Within r²SCAN+rVV10, the ZnTe (100) surface (terminated by half a plane of Zn over Te, from the bulk band edges) is found to have an electron affinity of 3.31 eV. When ZnTe (F-43m) is measured, the electron affinity is 3.5 eV (approximate value).
Within hybrid DFT (HSE06), the Mn(OH)Cl (101) surface in Pnma (terminated by Cl over Cl, from the bulk band edges) is found to have an electron affinity of 2.56 eV.